With PBEsol on r²SCAN+rVV10 geometries, we obtain for a substrate-free Hf0.5Zr0.5O2 film 10 cation layers thick, cut parallel to the (111) plane of the monoclinic P21/c crystal (alternating Hf/Zr atomic layers, clean surfaces) (remark: not checked against measurements) a surface energy γ (mean of both faces) of 1.34 J m-2, a total energy relative to the bulk m-phase (P21/c) of 204.6 meV per cation and an unsigned vacuum potential jump ΔV_vac between opposite faces of 0.03 eV. With one-shot HSE06 on r²SCAN+rVV10 orbitals and geometries, we obtain for the 2-cation-layer free-standing (0001) slab of hexagonal wurtzite AlN (P63mc) (2×2 cell (33 Å²), adsorbed ion pairs at 3 per cell, F⁻ on the positive face, H⁺ on the negative face) (remark: not checked against measurements) a surface energy γ (mean of both faces, relative to the crystal and free HF at 0 K) of -0.08 J m-2 and a total energy minus the energies of bulk wurtzite (B4, P63mc) and isolated HF at 0 K of -43.4 meV per cation.